In3AlP3Bi (Cm) / DFT (r2SCAN) / average nearest-neighbor distance at the 4-coordinate Bi site: 2.806 angstrom
monoclinic In₃GaP₃Bi (#8) / DFT (r2SCAN) / average nearest-neighbor distance at the 4-coordinate Bi site: 2.811 angstrom
monoclinic Bi₃GaP₄ (#6) / DFT (r2SCAN) / average nearest-neighbor distance at the 4-coordinate Bi site: 2.825 angstrom